Computed values

With r2SCAN, we obtain for a neutral vacant platinum site (13-fold site) in PdPt<sub>2</sub>Ge in Fmmm, orthorhombic (32-atom simulation cell) a mean outward NN displacement Δr around the defect of -0.073 Å and a largest displacement of a host atom of 0.245 Å.
Calculations on a neutral vacant barium site in In<sub>4</sub>AuBa<sub>2</sub>Ge<sub>3</sub> in P-4m2, tetragonal (30-atom simulation cell) with r2SCAN yield a mean outward NN displacement Δr around the defect of -0.025 Å and a largest displacement of a host atom of 0.183 Å.
With r2SCAN, we obtain for a neutral Lu vacancy in Lu2GeSiO7 in Cm (33-atom cell) (remark: doubtful) a mean outward NN displacement Δr around the defect of 0.443 Å and a largest displacement of a host atom of 0.875 Å.
Calculations on a neutral Mn vacancy in HgMnF6 in R-3 (32-atom cell) with r2SCAN yield a mean outward NN displacement Δr around the defect of 0.315 Å and a largest displacement of a host atom of 0.375 Å.
With r2SCAN, we obtain for a neutral Mg vacancy (8-fold site) in MgCuAs in Pnma (48-atom cell) a mean outward NN displacement Δr around the defect of -0.028 Å and a largest displacement of a host atom of 0.138 Å.
Calculations on a neutral vacant iron site in calcite-type FeBO<sub>3</sub> in R-3c, rhombohedral (40-atom simulation cell) with PBEsol yield a mean outward NN displacement Δr around the defect of 0.227 Å and a largest displacement of a host atom of 0.281 Å.
Calculations on a neutral rhodium antisite on the cobalt site in CoRhCaP<sub>2</sub> in I-4m2, tetragonal (25-atom simulation cell) with r2SCAN yield a mean outward NN displacement Δr around the defect of 0.093 Å and a largest displacement of a host atom of 0.095 Å.
With r2SCAN, we obtain for a neutral aluminum antisite on the indium site (site 2 of 2) in AlIn<sub>6</sub>Sb<sub>7</sub> in R3, rhombohedral (42-atom simulation cell) a mean outward NN displacement Δr around the defect of -0.129 Å and a largest displacement of a host atom of 0.135 Å.
Calculations on a neutral vacant mercury site (site 1 of 2) in ZrHg<sub>3</sub>Se<sub>2</sub>Cl<sub>6</sub> in P2<sub>1</sub>/c, monoclinic (24-atom simulation cell) with HSE06+D3 yield a mean outward NN displacement Δr around the defect of 0.121 Å and a largest displacement of a host atom of 0.648 Å.
With r2SCAN, we obtain for a neutral selenium antisite on the ruthenium site in RuSeTe in P2<sub>1</sub>3, cubic (24-atom simulation cell) a mean outward NN displacement Δr around the defect of 0.189 Å and a largest displacement of a host atom of 0.207 Å.
Calculations on a neutral vacant nitrogen site (site 3 of 4) in KCN<sub>4</sub>HO<sub>5</sub> in Cc, monoclinic (24-atom simulation cell) with r2SCAN yield a mean outward NN displacement Δr around the defect of -0.390 Å and a largest displacement of a host atom of 0.936 Å.
Calculations on a neutral vacant palladium site (next to 8 Pd and 4 Zr) in Pd<sub>6</sub>ZrLa in P4/mmm, tetragonal (32-atom simulation cell) with r2SCAN yield a mean outward NN displacement Δr around the defect of -0.041 Å and a largest displacement of a host atom of 0.060 Å.
Calculations on a neutral vacant germanium site (site 7 of 12) in SnGe<sub>12</sub>Si in R3m, rhombohedral (42-atom simulation cell) with r2SCAN yield a mean outward NN displacement Δr around the defect of -0.279 Å and a largest displacement of a host atom of 0.316 Å.
With r2SCAN, we obtain for a neutral sodium antisite on the sulfur site in Na<sub>2</sub>SO<sub>3</sub> in P-3, trigonal (36-atom simulation cell) a mean outward NN displacement Δr around the defect of -0.018 Å and a largest displacement of a host atom of 0.506 Å.
With r2SCAN, we obtain for a neutral Au vacancy in Ca2AuAg in Fm-3m (32-atom cell) a mean outward NN displacement Δr around the defect of 0.039 Å and a largest displacement of a host atom of 0.039 Å.
Calculations on a neutral Au-on-Ni antisite in AuNiBi2 in P-3m1 (36-atom cell) with r2SCAN yield a mean outward NN displacement Δr around the defect of 0.124 Å and a largest displacement of a host atom of 0.141 Å.
With r2SCAN, we obtain for a neutral vacant gold site (next to 4 Ag and 8 Au) in Ag<sub>2</sub>Au<sub>3</sub> in P4/m, tetragonal (30-atom simulation cell) a mean outward NN displacement Δr around the defect of -0.045 Å and a largest displacement of a host atom of 0.062 Å.
With r2SCAN, we obtain for a neutral Pd-on-Au antisite in La5Pd2Au in I4/mcm (32-atom cell) a mean outward NN displacement Δr around the defect of -0.038 Å and a largest displacement of a host atom of 0.506 Å.
Calculations on a neutral vacant rhodium site (site 1 of 3) in Rh<sub>4</sub>Sr<sub>2</sub>GeSb<sub>3</sub> in P-4m2, tetragonal (30-atom simulation cell) with r2SCAN yield a mean outward NN displacement Δr around the defect of -0.084 Å and a largest displacement of a host atom of 0.117 Å.
With r2SCAN, we obtain for a neutral Se-on-S antisite (site 3 of 7) in Cd7HgS7Se in R3m (48-atom cell) a mean outward NN displacement Δr around the defect of 0.086 Å and a largest displacement of a host atom of 0.088 Å.
With PBEsol, we obtain for a neutral titanium antisite on the vanadium site in VTi<sub>2</sub>O<sub>6</sub> in P4<sub>2</sub>/mnm, tetragonal (36-atom simulation cell) a mean outward NN displacement Δr around the defect of 0.034 Å and a largest displacement of a host atom of 0.048 Å.
With r2SCAN, we obtain for a neutral Hf-on-Cu antisite in HfCu4Al in F-43m (48-atom cell) a mean outward NN displacement Δr around the defect of 0.087 Å and a largest displacement of a host atom of 0.151 Å.
Calculations on a neutral germanium antisite on the palladium site (next to 2 Ge and 10 Pd) in Pd<sub>8</sub>Ge in I4/mmm, tetragonal (27-atom simulation cell) with r2SCAN yield a mean outward NN displacement Δr around the defect of -0.028 Å and a largest displacement of a host atom of 0.381 Å.
With PBEsol, we obtain for a neutral Se vacancy (4-fold site) in Ta2MnSe4 in P-1 (28-atom cell) a mean outward NN displacement Δr around the defect of -0.043 Å and a largest displacement of a host atom of 0.091 Å.
Calculations on a neutral Ni-on-Ti antisite (next to 4 Co, 2 Ni and 5 Si) in Ti2CoNiSi2 in Pmc21 (24-atom cell) with r2SCAN yield a mean outward NN displacement Δr around the defect of -0.028 Å and a largest displacement of a host atom of 0.084 Å.
With r2SCAN, we obtain for a neutral vacant iridium site in L12 Ir<sub>3</sub>Sc (32-atom simulation cell) a mean outward NN displacement Δr around the defect of -0.013 Å and a largest displacement of a host atom of 0.112 Å.
With r2SCAN, we obtain for a neutral Pd-on-Y antisite (site 1 of 2) in Y3RhPd2InSn2 in Cm (27-atom cell) a mean outward NN displacement Δr around the defect of -0.089 Å and a largest displacement of a host atom of 0.320 Å.
With r2SCAN, we obtain for a neutral vacant carbon site in Hf<sub>3</sub>SiC in Cmcm, orthorhombic (30-atom simulation cell) a mean outward NN displacement Δr around the defect of 0.046 Å and a largest displacement of a host atom of 0.103 Å.
Calculations on a neutral As vacancy in K2Sc2As2O in I4/mmm (35-atom cell) with r2SCAN yield a mean outward NN displacement Δr around the defect of 0.107 Å and a largest displacement of a host atom of 0.113 Å.
Calculations on a neutral Y vacancy (site 2 of 3) in Y5Zr3N8 in R-3m (32-atom cell) with r2SCAN yield a mean outward NN displacement Δr around the defect of 0.094 Å and a largest displacement of a host atom of 0.104 Å.
With r2SCAN, we obtain for a neutral vacant palladium site (site 2 of 3) in InPd<sub>4</sub>La<sub>2</sub>Ge<sub>3</sub> in P-4m2, tetragonal (30-atom simulation cell) a mean outward NN displacement Δr around the defect of -0.035 Å and a largest displacement of a host atom of 0.131 Å.
Calculations on a neutral Br monovacancy (V_Br) (site 2 of 2) in MnAgBr3 in C2/m (30-atom cell) with PBEsol yield a mean outward NN displacement Δr around the defect of 0.064 Å and a largest displacement of a host atom of 0.796 Å.